Calculated properties

## Tb6CrSbTe (space group P-6)
r²SCAN results
remark: 4f moments left out
largest atomic moment: 3.51 μB
magnetisation: 0.05 T
size of the spin polarisation at Fermi level: 1 %
lead of parallel spins over the best other order: 101 meV per magnetic atom

## MnFe2Ru (space group P4/mmm)
r²SCAN results
largest atomic moment: 3.59 μB
magnetisation: 0.54 T
size of the spin polarisation at Fermi level: 44 %
lead of parallel spins over the best other order: -253 meV per magnetic atom

## FeAgAl2 (space group P4/mmm)
r²SCAN results
largest atomic moment: 1.09 μB
magnetisation: 0.00 T
size of the spin polarisation at Fermi level: 0.00 %
lead of parallel spins over the best other order: -17 meV per magnetic atom

## TiAlAs2 (space group Pnnm)
r²SCAN+rVV10 results
remark: the magnetic order is undecided
largest atomic moment: 0.36 μB
magnetisation: 0.01 T
size of the spin polarisation at Fermi level: 9 %
lead of parallel spins over the best other order: 0.0 meV per magnetic atom